First-principles data

bare Ru(0001), band of the skeletal bend at N bonded to two C and two Ru (mixed with the antisymmetric Ru-N stretch of N bonded to two C and two Ru; skeletal bend at Ru bonded to N and 9 Ru; the lower in wavenumber of 2 such; one mode per cell) at the reacting site after the step SiMe3* → SiMe2* + Me* (earlier: SiMe3(NMe2) dissociates at its bond to NMe2), 1.0 nm² cell / r2SCAN+rVV10 (remark: not checked against measurements; the product may have lower forms) / IR intensity per cell from the dynamic dipole normal to the surface: 0.0 km/mol
Si0.5Ge0.5(100)-p(2×2) (clean, asymmetric-dimer model), C atom (in CO; bonded to O, and to Si of the surface) of reacted Mo(CO)6 (split into C5MoO5 (on Ge and Si) and CO (on Si)), adsorbate coverage of 0.82 per nm² / r2SCAN+rVV10 (remark: one random arrangement of the alloy; other products may be lower) / r(C-O): 1.14 Å / d(C–Si_surf): 1.84 Å / z coordinate relative to the highest non-hydrogen atom of the slab without adsorbate: 0.8 Å
α-cristobalite SiO2(101) with a single-silanol density of 4.9 nm⁻², band of the O-H stretch of OH bonded to Hf (the higher in wavenumber of 2 such; one mode per cell) at the reacting site after the step Hf-O-H* + SiMe3(NMe2) → Hf-O-SiMe3* + HNMe2 (earlier: HfCl4 binds at O-H and loses Cl as HCl, then H2O replaces the grafted group's Cl with OH, releasing HCl (three times)), computational cell 1.6 nm² in area / rev-vdW-DF2 (remark: such values missed their lab check in r2SCAN+rVV10; another conformer than in r2SCAN+rVV10; the product may have lower forms) / ν̃_harm: 3729 cm⁻¹
BPSG with an atomic ratio B:P:Si = 3:2:14 (modeled as Si28B6P4O75), reaction B-O + HBr → B-Br + H-O of one molecule with one B-O bond, local environment of one typical 1.38 Å bond: 3 O around the attacked B, 1 B and 1 P around the departing O, with a 142° bond angle at the latter / r2SCAN+rVV10 (remark: the glass is a bond-switching model) / zero-point vibrational energy correction for the pre-reactive complex with respect to the separated molecule and glass: 0.04 eV / ΔZPE of reaction (vs. free molecule + bare glass): 0.14 eV
bare (001) surface of monoclinic HfO2, C atom (bonded to H, 2 C and Ru; one of 4 alike) of intact adsorbed Ru(EtCp)2, adsorbate coverage of 0.95 per nm² / PBEsol ΔSCF on r2SCAN+rVV10 geometries (remark: its lab check passed, but had no case like this; the surface is metastable, as it has a lower form; partly dissociated, with a bond stretched by over 18%; a bond of the surface opens) / C 1s core ionization energy (relative to the vacuum level of the surface with no adsorbate, calibrated using one experimental peak): 290.41 eV
dissociation of adsorbed CH3CH2I into adsorbed CH3CHI and H on Cl-precovered Rh(111) (6.0 Cl atoms per nm²), slab area 1.01 × 10⁻¹⁴ cm² per cell / harmonic transition-state theory on optB88-vdW//rev-vdW-DF2 (remark: the same calculation in rev-vdW-DF2 missed its lab check on clean surfaces' barriers; any barrier to entering the layer is left out) / base-10 logarithm of the reaction probability per incident gas molecule at 300 °C, if not blocked by the layer: -3.2
NiSi (space group Pnma, #62), Al–C complex, with Al substituting for Si and C sitting off-center in the Ni vacancy,, MnP-type, supercell with 96 lattice sites / r2SCAN meta-GGA / d(Al–C) in the lowest-energy structure found: 2.17 Å
hexagonal La2O3 (space group P-3m1), Zn on La's site, charge 0, spin 1/2, about Cs symmetry, nucleus: La with 7 O at 2.31 to 2.70 Å, 2.7 Å from the atom with the most spin / HSE06 hybrid DFT (remark: a lower, rearranged state exists; the isotropic part lacks core polarization) / smallest-magnitude principal value of the ¹³⁹La hyperfine tensor: -31.1 MHz / principal ¹³⁹La hyperfine coupling of second-largest magnitude: -31.3 MHz / largest-magnitude principal value of the HFC tensor A(¹³⁹La): 43.6 MHz
aqueous cleavage of the Ga-O bond of Ga(OH)2(H2O)-OSn(OH)3 (a cluster model of an oxide of In, Ga, Zn or Sn, such as IGZO or ITO) by acid hydrolysis with H3O⁺, 3 additional explicit water molecules, 1 M etchant, hydrolysis / ωB97M-V/SMD//B3LYP-D4 (remark: this method missed its lab check; a structure keeps a stray imaginary mode; the metal has fewer neighbors than in many solids, so may react far more easily than its film; the metal may hold too few waters; ωB97M-V's barriers on metals are below measured ones; forms with a further bridge, which can be much lower, were left out) / ΔG‡ component at 25 °C from the electronic energy in vacuum: 92.5 kJ/mol / continuum solvation correction ΔΔG_solv to the free-energy barrier at 25 °C: -45.1 kJ/mol / zero-point correction to the Gibbs free energy barrier at 25 °C: -3.0 kJ/mol / ΔH_therm contribution to ΔG‡(25 °C): -0.5 kJ/mol / −TΔS‡ at 25 °C: 0.5 kJ/mol
non-crystalline In-Ga oxide of metal composition In:Ga = 3:1, O vacancy (charge +1; the missing O was bonded to 2 In and 1 Ga; nearest metals Ga at 1.7 Å, In at 2.3 Å, In at 2.4 Å, In at 3.1 Å and Ga at 3.5 Å) / LAK on r2SCAN geometries (remark: not checked against measurements; a learned potential made the glass; this form is never the stable one in HSE06) / standard deviation of the full EPR spectrum due to In, Ga and H hyperfine splittings: 73.0 mT / second-moment width √M2 of the full In, Ga and H ESR hyperfine envelope omitting the nucleus with the largest share of M2: 10.3 mT / normalized participation ratio of the spin density (~180-atom cell): 0.038
clean NiAl(110), ordered monolayer of the phosphonic acid C4H11O3P (R-PO(OH)2 → RPO3H* + ½ H2, R = butyl), grafting density 4.33 molecules/nm², 1 per simulation cell / r2SCAN+rVV10 on rev-vdW-DF2 geometries (remark: this kind of calculation missed its lab check; such changes were mostly too negative) / overlayer-induced change in work function ΔW: -2.03 eV
polar orthorhombic HfO2 (Pca2₁) with N on 3.12% of anion sites, charge-compensated by vacancies on 1.56% of O sites, (001) orientation, 0% equibiaxial strain, Hf32O61N2 simulation cell, homogeneous P reversal via Pbcm, O traversing the metal-ion planes / r2SCAN+rVV10 / volume per cation at the transition state: 32.67 Å³ / theoretical electronic band gap (at the transition state): 3.12 eV
InAl3As4 (space group P-43m), H on As's site, an ordered alloy, with the pure elements as reservoirs / HSE06 hybrid DFT (remark: not checked against measurements) / midgap formation energy: 3.28 eV / most stable charge state with the Fermi level at midgap: 0.00 e / defect formation energy ΔHD,q (q = +2, EF = EV): 1.84 eV / defect formation energy ΔHD,q (q = 0, EF = EV): 3.28 eV / defect formation energy ΔHD,q (q = -1, EF = EV): 4.83 eV / defect formation energy ΔHD,q (q = -2, EF = EV): 6.59 eV
polar orthorhombic (Pca21) HfO2 with Ca on 6.25% of the cation sites and Nb on 12.5% of the cation sites, stress-free, one quasi-random Hf26Nb4Ca2O64 cell / r2SCAN+rVV10 / mean Z* of Nb: 6.14 e / mean Z* of Hf: 5.26 e / mean Z* of Ca: 2.57 e / mean Z* of O: -2.60 e
reactant complex of the gas-phase abstraction Rh(EtCp)(cod) + CH3 → Rh(cyclo[CH2CH2CHCHCH2CHCHCH])(EtCp) + CH4, doublet; cod: 1,5-cyclooctadiene / ωB97M-V//ωB97X-D3(BJ) (remark: not checked against measurements) / enthalpy at 298 K with respect to the infinitely separated reactants: -1.9 kJ/mol
IrCl(CO)3 on Al/Ir(111) at an Al precoverage of 11.6 atoms/nm², slab area 1.03 × 10⁻¹⁴ cm² per cell / optB88-vdW//rev-vdW-DF2 (remark: the same calculation in rev-vdW-DF2 missed its lab check on clean surfaces; the surface itself rearranges; an adsorbed state may be short-lived; it may split as it lands; the search may have missed a lower arrangement of the layer) / adsorption energy E_ads (negative = bound): -2.05 eV / adsorption energy difference from the bare surface (positive if weaker): 1.18 eV
bare Mo(110), band of the antisymmetric C-H stretch of CH3 bonded to N (2 modes per cell) at the reacting site after the step NMe2* → NMe* + CH3* (earlier: NMe2 is adsorbed alone), 1.1 nm² cell / DFT (PBEsol) (remark: not checked against measurements; the product may have lower forms) / IR intensity per cell from the dynamic dipole normal to the surface: 0.0 km/mol
the gas-phase dissociation WCl5(NiPr2)⁻ → WCl5 + NiPr2⁻ / ωB97M-V//ωB97X-D3(BJ) (remark: not checked against measurements; far from the other functionals) / energy change on dissociation at 0 K: 4.88 eV
splitting of the SiH2-Si bond by HF at a (100)-type edge atom of a water-solvated ten-atom silicon cage with dangling bonds saturated by hydrogen, 3 additional explicit H₂O, etchant at 1 mol L⁻¹, associative reaction path / r2SCAN-D4/SMD//B3LYP-D4 (remark: this method missed its lab check; in ωB97M-V/SMD it lies below a neighboring minimum, so is no barrier from that side) / G_rel of the 1st TS (Si–F formation with 2-fold H transfer, 25 °C, separated reactants as reference): 69.7 kJ/mol / G_rel of the 3rd TS (H transfer, T = 25 °C, zero at separated reactants): 88.9 kJ/mol
nitrided SiO2 on the (0001) and (000-1) faces of 4H-SiC, added F atom (bonded to 1 Si at 1.60 Å; 0.8 Å into the amorphous SiO2 from the interface at the Si face (0001) of 4H-SiC) at a Si dangling bond (backed by three C) with added F (charge 0; at the interface at the Si face (0001) of 4H-SiC) in a stack / HSE06 ΔSCF (remark: atoms' shifts narrowly missed their lab check; one small model of the interface) / F 1s CEBE (zero at EV of 4H-SiC, scale calibrated to one measured line): 684.09 eV
one Bi atom on free-standing monolayer 1H-MoSe2 with O in place of one Se of the upper face / RPBE on r2SCAN+rVV10 geometries (remark: not checked against measurements; assumes that the spin changes freely) / out-of-plane diffusion barrier across the sheet from the top side, from the landing site: 5.40 eV / out-of-plane diffusion barrier across the sheet from the bottom side, from the landing site: 5.42 eV
amorphous In2O3, reaction In-O + CH3OH → In-OCH3 + H-O of one molecule with one In-O bond, at one 2.24 Å bond picked for a low transition state, with the attacked In bonded to 5 O, and the leaving O to 4 In at angles of 97°, 101° and 135° to the bond / PBE0-D3(BJ) on r2SCAN+rVV10 geometries (remark: the same calculation in r2SCAN+rVV10 missed its lab check on reaction energies; a learned potential made the glass; other bonds change too; the search is unsure in glasses with a metal; the molecule falls apart with no barrier) / energy change on reaction, starting from the free gas and the gas-free glass (negative when favoured): 1.51 eV
gaseous CoCp(CO)(py), name: carbonyl(cyclopentadienyl)(pyridine)cobalt / PBE0-D3(BJ)//ωB97X-D3(BJ) (remark: a ground state's spin is unsure) / electronic energy difference (singlet minus triplet): 0.04 eV
clean β-Si3N4(0001) surface, C atom (in C11H22HfN3; bonded to 3 H and N; one of 6 alike) of reacted HfCp(NMe2)3 (split into C11H22HfN3 (on N and Si) and H (on N)), adsorbate coverage of 0.67 per nm² / PBEsol ΔSCF on r2SCAN+rVV10 geometries (remark: its lab check passed, but had no case like this; the surface is metastable, as it has a lower form; other products may be lower) / C 1s core ionization energy (relative to the vacuum level of the surface with no adsorbate, calibrated using one experimental peak): 290.94 eV